Task: estimate the r2SCAN+rVV10 result for tricarbonyl(cycloheptatriene)molybdenum adsorbed on a full inhibitor layer of bis(dimethylamino)dimethylsilane (bound by SiMe2(NMe2)2 → SiC4H12N* + C2H6N*; 1.3 per nm²) on clean W(110) surface (1.48 nm² of surface per supercell) (remark: it binds more strongly between the inhibitors).
Answer: shortest distance from the molecule's C to an inhibitor's H 2.69 Å, height of the precursor's Mo above the undisturbed layer's top heavy atom 3.1 Å and net Bader charge of the adsorbed molecule -0.10 e

Task: estimate the r2SCAN+rVV10 result for bis(ethylcyclopentadienyl)ruthenium adsorbed on a full inhibitor layer of 1-hexyne (bound by BuCCH → C6H9* + ½ H2; 5.6 per nm²), less one molecule per cell, on clean TiN(100) (1.78 nm² of surface per supercell) (remark: its electronic state is in doubt).
Answer: shortest distance from the molecule's C to an inhibitor's H 2.75 Å, height of the precursor's Ru above the undisturbed layer's top heavy atom 2.0 Å and net Bader charge of the adsorbed molecule 0.02 e